First-principles data

Pt-Ni compound Pt$_8$Ni [#139], (1 0 0) facet, slab thickness = 8.2 Å
functional: GAM
density of states N(E) averaged over approximately E$_F$ ± 0.2 eV: 1.713 states/eV per atom
spin polarization around the Fermi energy: -38.33 %
highest spin magnetic moment among all atomic sites: 0.916 μB

MgSc2N [P63/mmc], (11-20) surface, 4.8 Å film
functional: HSEsol
density of states N(E) averaged over approximately E$_F$ ± 0.2 eV: 0.737 states/eV per atom

lanthanum nickel copper oxide La$_2$NiCuO$_6$ [#148]
functional: r2SCAN meta-GGA
density of states N(E) averaged over approximately E$_F$ ± 0.2 eV: 0.289 states/eV per atom

W-Ga-Al compound W$_2$Ga$_2$Al$_7$ [#12], (0 1 0) facet, slab thickness = 12.2 Å
functional: HSE06 hybrid DFT
density of states N(E) averaged over approximately E$_F$ ± 0.2 eV: 0.398 states/eV per atom

zirconium tantalum silicide Zr$_2$TaSi$_2$ [#127], (1 0 0) facet, slab thickness = 13.7 Å
functional: vdW-DF-C09
density of states N(E) averaged over approximately E$_F$ ± 0.2 eV: 0.795 states/eV per atom

YB4 [P4/mbm], (101) surface, 6.9 Å film
functional: DFT (PBEsol)
density of states N(E) averaged over approximately E$_F$ ± 0.2 eV: 0.199 states/eV per atom

Pd-Ag-Zn compound Pd$_8$AgZn$_2$, (010) thin film, thickness ≈ 10 Å, indices referred to the ordered cell, Au substituted for the outermost Pd
functional: HSE06 hybrid DFT
remark: doubtful
density of states N(E) averaged over approximately E$_F$ ± 0.2 eV: 0.373 states/eV per atom

La6In2Sb [P-62m], (10-10) surface, 22.6 Å film
functional: DFT-LDA
density of states N(E) averaged over approximately E$_F$ ± 0.2 eV: 1.459 states/eV per atom